{"compound": "BiAuLi2", "space_group": "#216", "system": "at 7.5 GPa", "method": "rSCAN", "electronic density of states near the Fermi level (within about 0.2 eV) [states/eV per atom]": 0.087}
{"compound": "Sb2SSeTe", "system": "ultrathin sheet", "method": "MACE-MPA-0 (machine-learned potential)", "minimum optical phonon frequency ω_min at the Γ point (imaginary modes negative) [1/cm]": 44.73}
{"compound": "ordered Hg0.5Zn0.5S", "space_group": "#156", "system": "+3% uniaxial strain along [11-20]", "method": "Stillinger-Weber (force field)", "remark": "without LO-TO splitting", "highest Γ-point phonon frequency [1/cm]": 448}
{"compound": "Mg7MnAs4", "space_group": "P-42m", "method": "DFT (PBE)", "electronic density of states near the Fermi level (within about 0.4 eV) [states/eV per atom]": 0.500, "spin polarization around the Fermi energy [%]": -27.91, "largest local magnetic moment (spin contribution) [μB]": 3.337}
{"compound": "In3PAs2", "space_group": "Imm2", "method": "DFT-LDA", "formation energy per atom [eV/atom]": -0.2}
{"compound": "ZnCdLi2P2", "space_group": "#160", "system": "-1% biaxial strain in the (0001) plane", "method": "PET-OMAD-S (machine-learned potential)", "average volume per atom [A^3/atom]": 17}
{"compound": "CoLaSr3O6", "space_group": "#167", "method": "r2SCAN meta-GGA", "largest local magnetic moment (spin contribution) [μB]": 0.000}
{"compound": "Si5GeN8", "space_group": "Pm", "system": "-1.5% uniaxial strain along [100]", "method": "HSE06@PBE", "calculated bandgap [eV]": 5.4}
{"compound": "Al4N3As", "space_group": "#156", "method": "PET-OMat-S (machine-learned potential)", "average volume per atom [A^3/atom]": 13}
{"compound": "BiLi6RbO6", "space_group": "#166", "system": "on the lattice of KLi6BiO6", "method": "mBJ", "calculated minimum direct energy gap [eV]": 2.758}
{"compound": "Sn2ZrS3Se3", "system": "ultrathin sheet, on the lattice of TiSn2S3Se3", "method": "DFT (PBE)", "remark": "doubtful", "conduction band minimum below the vacuum level [eV]": 5.7}
{"compound": "ordered Hg0.5Cd0.5Te", "space_group": "#160", "system": "on the lattice of HgZnTe2", "method": "r²SCAN+D3(BJ)-ATM+SOC", "calculated minimum direct energy gap [eV]": 0.213}
{"compound": "ordered Mg0.25Zn0.75O", "space_group": "#38", "system": "-1% uniaxial strain along [010]", "method": "DFT (PBE)", "strain energy Es [meV atom⁻¹]": 0.504, "tension-positive uniaxial stress [GPa]": -1.104}
{"compound": "bismuth oxyselenide", "space_group": "#139", "system": "+0.75% uniaxial strain along [001]", "method": "HSEsol", "calculated minimum direct energy gap [eV]": 2.017}
{"compound": "lead metaantimonate", "space_group": "#146", "method": "SevenNet-l3i5 (machine-learned potential)", "minimum optical phonon frequency ω_min at the Γ point (imaginary modes negative) [1/cm]": 28.72}
{"compound": "CoHfSi", "space_group": "#62", "method": "DFT (PBE)", "magnetic moment [Bohr magnetons per atom]": 0.0}